When KAu3Sn3 (Pmmn) is calculated with DFT (r2SCAN), the R(450 nm) is 64 %, the R(550 nm) is 63 %, the R(633 nm) is 66 % and the R(650 nm) is 66 %. When GaInPd$_2$ (P4/mmm) is calculated with DFT (r2SCAN), the R(450 nm) is 46 %, the R(550 nm) is 52 %, the R(633 nm) is 53 % and the R(650 nm) is 55 %. We ran DFT (r2SCAN) on HfNi$_3$ (R$\bar{3}$m) and found that its R(450 nm) is 62 %, its R(550 nm) is 58 %, its R(633 nm) is 59 % and its R(650 nm) is 58 %. We ran DFT (r2SCAN) on CaIn (Pm$\bar{3}$m) and found that its R(450 nm) is 58 %, its R(550 nm) is 58 %, its R(633 nm) is 70 % and its R(650 nm) is 70 %. When BaPt$_2$SbSn (P2$_1$/m) is calculated with DFT (r2SCAN), the R(450 nm) is 40 %, the R(550 nm) is 51 %, the R(633 nm) is 62 % and the R(650 nm) is 62 %. We ran DFT (r2SCAN) on Ni$_5$Ti$_3$ (Ibam) and found that its R(450 nm) is 57 %, its R(550 nm) is 54 %, its R(633 nm) is 54 % and its R(650 nm) is 54 %. We ran DFT (r2SCAN) on Cu$_2$Sr (C2/m) and found that its R(450 nm) is 50 %, its R(550 nm) is 57 %, its R(633 nm) is 63 % and its R(650 nm) is 64 %. When La5InAl4 (P4/mmm) is calculated with DFT (r2SCAN), the R(450 nm) is 69 %, the R(550 nm) is 57 %, the R(633 nm) is 58 % and the R(650 nm) is 60 %. We ran DFT (r2SCAN) on LaPPt$_3$ (I4mm) and found that its R(450 nm) is 48 %, its R(550 nm) is 37 %, its R(633 nm) is 49 % and its R(650 nm) is 52 %. When Ag4AuZn8 (Pmm2) is calculated with DFT (r2SCAN), the R(450 nm) is 76 %, the R(550 nm) is 75 %, the R(633 nm) is 73 % and the R(650 nm) is 72 %. When BaIr$_2$Zn$_5$ (Immm) is calculated with DFT (r2SCAN), the R(450 nm) is 54 %, the R(550 nm) is 59 %, the R(633 nm) is 55 % and the R(650 nm) is 55 %. We ran DFT (r2SCAN) on GaIr$_3$Zn$_2$ (Cmmm) and found that its R(450 nm) is 45 %, its R(550 nm) is 41 %, its R(633 nm) is 38 % and its R(650 nm) is 38 %. When B11 AgTi is calculated with DFT (r2SCAN), the R(450 nm) is 47 %, the R(550 nm) is 63 %, the R(633 nm) is 65 % and the R(650 nm) is 65 %. We ran DFT (r2SCAN) on Au$_4$SbSr (F$\bar{4}$3m) and found that its R(450 nm) is 56 %, its R(550 nm) is 46 %, its R(633 nm) is 56 % and its R(650 nm) is 56 %. When Y5NiRh4 (P4/mmm) is calculated with DFT (r2SCAN), the R(450 nm) is 35 %, the R(550 nm) is 41 %, the R(633 nm) is 53 % and the R(650 nm) is 56 %. When Ru$_3$Si$_2$Y (P6/mmm) is calculated with DFT (r2SCAN), the R(450 nm) is 41 %, the R(550 nm) is 52 %, the R(633 nm) is 60 % and the R(650 nm) is 62 %.